First-principles data

4H-carborundum (P6_3mc), carbon monovacancy (V_C), 4H phase, carbon k position, q = +2, 1×10²⁶ defects/m³, orientation-averaged, no scattering by free electrons or holes by HSE06 (partly with r2SCAN force constants) + T-matrix and Boltzmann transport (remark: the same calculation in r2SCAN missed its lab check on dopants that give free carriers; the defect's scattering is probably a little low; from a small supercell, whose images affect the defect strongly; a lower structure may have been missed; this charge state may not be the stable one) -> LTC at room temperature with a 20 nm boundary MFP 25.0 W m⁻¹ K⁻¹, LTC at room temperature with a 100 nm boundary MFP 50.9 W m⁻¹ K⁻¹, LTC at room temperature with a 1000 nm boundary MFP 87.5 W m⁻¹ K⁻¹